{"compound": "the reaction N2H4* → NH2NH* + H* on Mo(321) precovered with 1.2 C6H6 per nm²", "system": "1.67 nm² cell", "method": "r2SCAN+rVV10//rev-vdW-DF2", "remark": "the same calculation in rev-vdW-DF2 missed its lab check on clean surfaces' barriers", "E_a from the adsorbed reactant [eV]": 0.57, "reverse reaction barrier with respect to separately adsorbed products [eV]": 1.88}
{"compound": "adsorbate-free Pd (111) facet", "system": "O atom (bonded to 3 Pd of the surface) of adsorbed atomic O, at a coverage of 0.95/nm²", "method": "PBEsol ΔSCF on r2SCAN+rVV10 geometries", "O 1s core-level binding energy (CLBE, Fermi-level reference, aligned to one measured peak) [eV]": 529.83}